Formula; Space group; System; Theory; Remark; Result
bare β-Si3N4(0001); -; "C atom (in C4H9Si; bonded to 2 H and Si, and to Si of the surface; one of 3 alike) of reacted SiMe4 (split into C4H9Si (on Si) and 3 × H (on N)), coverage 0.67 per nm²"; PBEsol ΔSCF on r2SCAN+rVV10 geometries; "not checked against measurements; the surface is metastable, as it has a lower form; other products may be lower"; core-level C 1s binding-energy shift (relative to C bonded to 3 H and Si in gaseous SiMe4) -0.23 eV
monoclinic Hf0.25Zr0.75O2, space group P21/c, doped with barium (3.12% of cation sites) and containing 1.56% compensating oxygen vacancies; -; no applied stress, one SQS realization with cell contents Zr24Hf7BaO63; HSE06 on r2SCAN+rVV10 geometries; not checked against measurements; "HOMO energy relative to the polar Pca2_1 phase, anion-aligned 0.01 eV; conduction band minimum relative to that of the polar Pca21 phase (aligned at the anions) 0.00 eV"
clean NiO(100); -; "etch step *Ni + *OH + HF(g) → *Ni-F + H2O(g) (HF turning OH into H2O; once the site has reacted with 1 HF), 1.38 nm² surface cell"; RPBE//r2SCAN+rVV10; "not checked against measurements; no Hubbard U"; "energy of adsorption before the reaction step (negative if bound) -0.70 eV; reaction energy from the separated reactants to the separated products 0.27 eV"
α-quartz silicon(IV) oxide; -; Mg–Hf complex (Mg_{Si}–Hf_{Si}), -1 charge state, S = 1/2, symmetry close to C1; DFT-HSE06; HSE06, which gave the structure, may spread the hole too far; "total spin population on the Hf atoms 0.00 electrons; total spin population on the Mg atoms -0.01 electrons; total spin population on the O atoms 1.01 electrons; total spin population on the Si atoms 0.00 electrons"
the reaction Mo((CH3)3CN)2(N(CH3)2)2* → Mo((CH3)3CN)2(CH3NCH2)(N(CH3)2)* + H* on Si-terminated tetragonal MoSi2(112) precovered with 4.8 Cl per nm²; -; 1.65 nm² cell; optB88-vdW//rev-vdW-DF2; "the same calculation in rev-vdW-DF2 missed its lab check on clean surfaces' barriers; the surface itself rearranges; the layer rearranges into a higher form than its reference, and a lower one may exist; it binds differently on the clean surface"; ΔE_TS relative to the clean surface (gas-phase reference for both) 1.50 eV
In-Ga-Zn oxide (amorphous, 5:1:6 metal atomic ratio); -; "O atom (bonded to 2 In and 2 Ga; to 1 In and 2 Ga without the defect; 2.52 Å from the defect) at an O vacancy with one H 2.7 Å away (charge -1; as H on metal; the missing O was bonded to 2 In and 2 Zn; the metals nearest to the vacant site are In at 1.7 Å, Zn at 1.9 Å, In at 2.0 Å, Zn at 2.7 Å and Ga at 3.6 Å)"; DFT-r2SCAN; "such values missed their lab check; a learned potential made the glass; it may ionize in a larger cell; metals trap two of the electrons, and in HSE06 such forms are almost never as stable as charge +1"; "oxygen-17 quadrupolar coupling C_Q -3.12 MHz; electric-field-gradient (EFG) asymmetry η 0.89"
cubic diamond (carbon); -; S–Mg complex (S_{C}–Mg_{C}), charge +1, spin 1/2, about C3v symmetry, nucleus: C with 4 C at 1.47 to 1.57 Å, 1.47 Å from the atom with the most spin, mean of 6 alike; DFT-HSE06; -; "A(¹³C) principal value (smallest in magnitude) -7.35 MHz; ¹³C hyperfine principal value A_2 (intermediate in magnitude) -8.78 MHz; largest-magnitude principal value of the ¹³C hyperfine tensor -9.29 MHz; part of the ¹³C hyperfine constant a_iso due to core-electron spin polarization 0.73 MHz"
Ga vacancy with added H near the interface of amorphous SiO2 on β-Ga2O3(-201); -; 2.5 Å into β-Ga2O3 from interface 1; HISS; "one site in one model; includes a wider rearrangement of the stack; not checked against measurements"; passivation reaction energy (negative if exothermic) exchanging atoms with H2 molecules (Fermi level at mid-gap of β-Ga2O3) -1.62 eV
gas-phase reaction SiH3N(CH3)2 + CH3SH → SiH2(N(CH3)2)(SCH3) + H2; -; -; PW6B95-D3(BJ)//ωB97X-D3(BJ); -; Δ_rH(298 K) -58.9 kJ mol⁻¹
wurtzite GaN co-doped with Mg (12.5% of cation sites) and Mo (4.17% of cation sites); -; zero stress, one Ga40Mg6Mo2N48 SQS supercell, best unconstrained minimum-energy path found for switching 48 f.u.; HSE06 on r2SCAN+rVV10 geometries; -; theoretical band gap E_g (at the transition state) 1.83 eV
beta-gallium sesquioxide; C2/m; S–Be complex (S_{O}–Be_{Ga}), charge 0, spin 1/2, on the Ga site with 4 O at a mean 1.84 Å and the O site with 3 Ga at a mean 1.91 Å, about Cs symmetry, nucleus: Ga with 5 O at 1.93 to 2.11 Å and 1 S at 2.32 Å, 2.32 Å from the atom with the most spin, mean of 2 alike; DFT-HSE06; "this charge is never the stable one; the isotropic part lacks core polarization"; "⁶⁹Ga A-tensor eigenvalue of least magnitude -49.8 MHz; middle principal value of A(⁶⁹Ga) by magnitude -50.3 MHz; ⁶⁹Ga principal hyperfine coupling constant (largest in magnitude) -52.5 MHz"
thermal ALD of NiSi on Ni/Si-terminated NiSi(010) (axes b < a < c) from NiCp(NO), then SiHCl3, then H2; -; doses: 10 Pa for 2 s then 100 Pa for 10 s then 100 Pa for 10 s, with 5 s purges; a mean-field microkinetic model on RPBE//rev-vdW-DF2 (worse than guessing on published processes); "this model missed its lab check; growth from the precursor alone may be false; the model has no sink for the precursor's carbon, so any that stays limits growth; some by-products' volatility is assumed; saturation is unsure, as dense layers rebuild the surface; no growth of NiSi, with solid SiO2 favoured; that may be false, as this functional puts deposition too far uphill"; "net growth per cycle of nickel at a deposition temperature of 300 °C 0.020 atoms/nm²; net growth per cycle of silicon at a deposition temperature of 300 °C 0.010 atoms/nm²"